Simulation summary

gas-phase ion-pair formation e⁻ + FeCp(NH2) → FeCp⁺ + NH2⁻ + e⁻ by CCSD(T)//ωB97X-D3(BJ) (remark: not checked against measurements) → 0 K thermochemical threshold energy 9.68 eV
gas-phase dissociative ionization e⁻ + IrCp(NCMe) → Ir(NCMe) + Cp⁺ + 2 e⁻, NCMe: acetonitrile by B2GP-PLYP-D3(BJ)//ωB97X-D3(BJ) (remark: not checked against measurements) → 0 K thermochemical threshold energy 13.18 eV
gas-phase ion-pair formation e⁻ + TiCl3(Me-amd) → TiCl2(Me-amd)⁺ + Cl⁻ + e⁻, Me-amd: N,N'-dimethylacetamidinato by PBE0-D3(BJ)//ωB97X-D3(BJ) (remark: not checked against measurements) → 0 K thermochemical threshold energy 6.59 eV
gas-phase electron-impact dissociative ionization e + Fe(CO)3(PF3) → Fe(CO)2(PF3)⁺ + CO + 2e by PBE0-D3(BJ)//ωB97X-D3(BJ) (remark: not checked against measurements; a ground state's spin is unsure) → 0 K thermochemical threshold energy 8.57 eV
gas-phase ion-pair formation e⁻ + LaH(OiPr)2 → LaH(OiPr)⁺ + OiPr⁻ + e⁻ by ωB97M-V//ωB97X-D3(BJ) (remark: not checked against measurements) → 0 K thermochemical threshold energy 8.19 eV
gas-phase dissociative ionization e⁻ + SiMe3(hfac) → SiMe3 + hfac⁺ (rearranged) + 2 e⁻, hfac: hexafluoroacetylacetonato by PBE0-D3(BJ)//ωB97X-D3(BJ) (remark: not checked against measurements) → 0 K thermochemical threshold energy 14.45 eV
the gas-phase dissociative ionization e⁻ + SiF3(OSiMe3) → SiF2(OSiMe3)⁺ (rearranged) + F + 2 e⁻ by CCSD(T)//ωB97X-D3(BJ) (remark: not checked against measurements) → 0 K thermochemical threshold energy 13.09 eV
the gas-phase dissociative ionization e⁻ + VO(OEt)3 → VO(OEt)2⁺ + OEt + 2 e⁻ by PBE0-D3(BJ)//ωB97X-D3(BJ) (remark: not checked against measurements; a structure keeps a stray imaginary mode) → 0 K thermochemical threshold energy 11.37 eV